Computed values

r2SCAN+U run on Cr1 Mn1 O6 Sr2 in P4/mmm finished: magnetization M = 0.00 μB/atom